Computed values

Within rev-vdW-DF2, atomic H adsorbed on Mo(110) precovered with 7.1 SiCl per nm² (1.12 nm² cell) is found to have a d_min(H–Mo), adsorbate H to surface Mo of 1.92 Å.

MoH2Cp2 adsorbed on Si-terminated Mo5Si3(110) was studied in rev-vdW-DF2, where its d_min(H–Mo), adsorbate H to surface Mo equals 1.97 Å, its longest Mo-C bond length in the adsorbate equals 2.36 Å, its d_max(C-C) within the adsorbate equals 1.44 Å and its Mo–H bond length in the adsorbate equals 1.80 Å.

Within rev-vdW-DF2, atomic H adsorbed on Mo/N-terminated β-Mo2N(001) is found to have a d_min(H–Mo), adsorbate H to surface Mo of 2.12 Å.